Calculated properties

Crystal	Symmetry	Method	Result
RhY₇Br₁₂	R-3	r2SCAN+rVV10	nearest-neighbour Y–Rh distance 2.65 Å; nearest-neighbour Y–Br distance 2.82 Å
MoAgNaCl₆	P-31c	r2SCAN+U	nearest-neighbour Mo–Cl distance 2.41 Å; nearest-neighbour Na–Cl distance 2.74 Å; nearest-neighbour Ag–Cl distance 2.77 Å